First-principles data

Crystal, System, Functional, Remark, Result
In-substituted wurtzite GaN (16.7% cation-site substitution), "(0001)-oriented film at -2% epitaxial strain, biaxial, one Ga40In8N48 special quasirandom structure, uniform switching through the hexagonal layered (h-BN-type) phase", DFT (PBEsol), not checked against measurements, "switching barrier 611.6 meV per formula unit; energy of the reversed state relative to the start, with the dopants left in place 0.2 meV per formula unit; spontaneous polarization (half the charge switched along c) 137.0 μC/cm²"
"ZrO2:(La,H) in the polar Pca2₁ phase, 3.12% cation-site La and 1.56% anion-site H", "cell relaxed to zero stress, single Zr31LaO63H SQS, lowest-energy polarization inversion path found with no imposed uniformity, 32 f.u.", DFT-LDA, not checked against measurements; its saddle is one of uniform reversal, switching barrier 37.2 meV per formula unit